* rhombohedral Pb3ZnSeTe3 (R3m, rhombohedral): AM05 energy of formation -0.24 eV per atom
* ZnHg3S4 (Cm): DFT (PBE) energy of formation -0.32 eV per atom
* orthorhombic NbPt2Si3 (Pmc21, orthorhombic): PET-OMat-S (machine-learned potential) energy of formation -0.63 eV per atom
* trigonal ordered WSnS2.5Te1.5 (P3m1, trigonal): r2SCAN+D3(BJ) energy of formation -0.31 eV per atom
* orthorhombic AgZn2GaS4 (Pmn21, orthorhombic): SCAN (remark: doubtful: it includes the strain energy of another functional's geometry) energy of formation -0.77 eV per atom
* Ba2CaV3O9 (C2/m): PBE+U energy of formation -2.84 eV per atom
* tetragonal LiScZn2O4 (P4/mmm, tetragonal): DFT (PBEsol) (remark: doubtful: it includes the strain energy of another functional's geometry) energy of formation -1.84 eV per atom
* Li2NiAs2O7 (Imma): PBE+U energy of formation -1.83 eV per atom
* Mg2CdPb (F-43m): PET-OMat-S (machine-learned potential) energy of formation -0.01 eV per atom
* BiSbS3, sheet: PET-OMat-S (machine-learned potential) energy of formation -0.29 eV per atom
* monoclinic TiIr2NiSi4 (Pm, monoclinic): DFT (PBE) energy of formation -0.41 eV per atom
* BaSiCO (P3m1): SevenNet-l3i5 (machine-learned potential) energy of formation 0.16 eV per atom
* cubic Mo4GaSe8 (F-43m, cubic): DFT (PBEsol) energy of formation -0.62 eV per atom
* Mn2PtNi5 (P4/mmm): r2SCAN meta-GGA energy of formation -0.28 eV per atom
* orthorhombic Hf2Sn3O10 (Cmmm, orthorhombic): MACE-MPA-0 (machine-learned potential) energy of formation -2.55 eV per atom
* tetragonal ZrGeO4 (P-4m2, tetragonal): DFT (PBE) energy of formation -2.27 eV per atom